crystal, space group, system, functional, remark, result
wurtzite GaN, P63mc, "Sn on Ga's site next to a vacancy of N, net spin 1 μB at charge +1 and 0 μB at charge 0", HISS, -, mass-weighted atomic displacement between the relaxed +1 and 0 charge states 6.23 amu^½ Å; peak atomic displacement for the +1/0 charge-state pair 0.45 angstrom
monoclinic HfO2, P21/c, "interstitial Ta, net spin 0 μB at charge +5 and 1 μB at charge +4", HSE06, the same atoms are lower as another defect; an unsure charge correction, mass-weighted atomic displacement between the relaxed +5 and +4 charge states 2.12 amu^½ Å; peak atomic displacement for the +5/+4 charge-state pair 0.10 angstrom